Simulation summary

IrO5Sr2 (No. 62), 193Ir Mössbauer spectroscopy
functional: r²SCAN
Mössbauer quadrupole splitting of iridium: -2.54 mm/s
Ir-site V_zz: -16.4 ×10²¹ V/m²
Ir-site field-gradient asymmetry parameter: 0.15

IrRh2V (No. 40), 193Ir Mössbauer spectroscopy
functional: r²SCAN
Mössbauer quadrupole splitting of iridium: -1.41 mm/s
Ir-site V_zz: -8.71 ×10²¹ V/m²
Ir-site field-gradient asymmetry parameter: 0.56

Pd2Cu2AgAu2 (C2/m), 197Au Mössbauer spectrum
functional: r²SCAN
Mössbauer quadrupole splitting of gold: -0.62 mm/s
Au-site V_zz: -5.76 ×10²¹ V/m²
Au-site field-gradient asymmetry parameter: 0.24

Al4AuBa2Pd (No. 38), 197Au Mössbauer spectroscopy
functional: r²SCAN
Mössbauer quadrupole splitting of gold: 2.27 mm/s
Au-site V_zz: 20.4 ×10²¹ V/m²
Au-site field-gradient asymmetry parameter: 0.56

AuCu14Mn (No. 38), 197Au Mössbauer spectroscopy
functional: r²SCAN
Mössbauer quadrupole splitting of gold: -0.33 mm/s
Au-site V_zz: -2.97 ×10²¹ V/m²
Au-site field-gradient asymmetry parameter: 0.47

Mg2IrAu (P4/mmm), 193Ir Mössbauer spectrum
functional: r²SCAN
Mössbauer quadrupole splitting of iridium: 0.58 mm/s
Ir-site V_zz: 3.77 ×10²¹ V/m²
Ir-site field-gradient asymmetry parameter: 0.00

AuBi4Te7 (No. 164), 197Au Mössbauer spectroscopy
functional: r²SCAN+rVV10
Mössbauer quadrupole splitting of gold: 0.35 mm/s
Au-site V_zz: 3.27 ×10²¹ V/m²
Au-site field-gradient asymmetry parameter: 0.00

AuCa2Sn (No. 38), 197Au Mössbauer spectroscopy
functional: r²SCAN
Mössbauer quadrupole splitting of gold: 4.04 mm/s
Au-site V_zz: 38.1 ×10²¹ V/m²
Au-site field-gradient asymmetry parameter: 0.00

AlHfIr (No. 63), 193Ir Mössbauer spectroscopy
functional: r²SCAN
Mössbauer quadrupole splitting of iridium: -1.78 mm/s
Ir-site V_zz: -10.9 ×10²¹ V/m²
Ir-site field-gradient asymmetry parameter: 0.63

Ir4La3Sn4 (No. 217), 193Ir Mössbauer spectroscopy
functional: r²SCAN
Mössbauer quadrupole splitting of iridium: -0.60 mm/s
Ir-site V_zz: -3.88 ×10²¹ V/m²
Ir-site field-gradient asymmetry parameter: 0.00

VRhPdAu (P4mm), 197Au Mössbauer spectrum
functional: r²SCAN
Mössbauer quadrupole splitting of gold: 0.49 mm/s
Au-site V_zz: 4.66 ×10²¹ V/m²
Au-site field-gradient asymmetry parameter: 0.00

L12 Ir3Pa, 193Ir Mössbauer spectroscopy
functional: r²SCAN
Mössbauer quadrupole splitting of iridium: -1.35 mm/s
Ir-site V_zz: -8.76 ×10²¹ V/m²
Ir-site field-gradient asymmetry parameter: 0.00